Simulation summary

## α-Al2O3 (space group R-3c), Ge on Al's site next to a vacancy of Al, charge +1, spin 3/2, about C3 symmetry, nucleus: Al with 6 O at 1.85 to 1.97 Å, 4.0 Å from the atom with the most spin, mean of 3 alike
hybrid DFT (HSE06) results
remark: a state with opposed spins is lower; the ground state is unsure; the isotropic part lacks core polarization
principal ²⁷Al hyperfine coupling of smallest magnitude: 0.70 MHz
intermediate-magnitude principal value of the ²⁷Al hyperfine tensor: 0.81 MHz
principal ²⁷Al hyperfine coupling of largest magnitude: 2.75 MHz

## aluminum nitride, Al_{N} center, charge 0, spin 1, about C3v symmetry, nucleus: Al with 4 N at 1.87 to 1.90 Å, 4.88 Å from the atom with the most spin, mean of 6 alike
hybrid DFT (HSE06) results
remark: the isotropic part lacks core polarization
principal ²⁷Al hyperfine coupling of smallest magnitude: 6.06 MHz
intermediate-magnitude principal value of the ²⁷Al hyperfine tensor: 6.18 MHz
principal ²⁷Al hyperfine coupling of largest magnitude: 8.51 MHz